Computed values

With GGA-PBEsol, we obtain for Co₂AlSi in Fm-3m, cubic (spins alternating (110) planes) a magnetic moment of 0.00 μB/atom.

With r²SCAN+D3(BJ), we obtain for Hf2VS4Se2 in P3m1 (on the lattice of Mo2VS4Se2) a magnetic moment of 0.11 μB/atom.

Calculations on MnCo₄Ga₃ in Pmmm, orthorhombic (+2.4% biaxial strain in the (100) plane, other dimensions held) with N12 yield a magnetic moment of 0.59 μB/atom.

Calculations on PuRu₂Si₂ in Fmmm, orthorhombic with optB86b-vdW (remark: not the ground state) yield a magnetic moment of 0.00 μB/atom.

With WC, we obtain for D03 Fe₃Ga in Fm-3m, cubic a magnetic moment of 1.48 μB/atom.

With LDA, we obtain for Co₂PtNi in P4/mmm, tetragonal a magnetic moment of 1.13 μB/atom.

Calculations on Ti4Ru2Fe4Ir2Zn3Ga in Fmm2 (at 6 GPa) with r²SCAN yield a magnetic moment of 0.32 μB/atom.

With GGA-PBEsol, we obtain for TiCoNi2Ge2 in P4mm (remark: doubtful: two programs disagree under PBEsol) a magnetic moment of 0.30 μB/atom.

Calculations on Fe₃PtPd₂Ni₂ in Amm2, orthorhombic (+1% biaxial strain in the (010) plane) with GGA-PBEsol yield a magnetic moment of 1.35 μB/atom.

Calculations on fcc Co (-3% uniaxial strain along [001]) with HISS yield a magnetic moment of 1.76 μB/atom. In the lab, unstrained Co (fcc, Fm-3m) shows a saturation moment per atom of 1.75 μB.

With r²SCAN, we obtain for Ni₃Fe in Pmmn, orthorhombic (-3% biaxial strain in the (001) plane, other dimensions held) a magnetic moment of 1.23 μB/atom. In the lab, unstrained Ni3Fe (Cu3Au type, Pm-3m) shows a saturation moment per atom of 1.2 μB (0 K, ordered state).

Calculations on MoMnAs in P4/nmm, tetragonal (+3% uniaxial strain along [100], other dimensions held) with EV93 yield a magnetic moment of 0.00 μB/atom.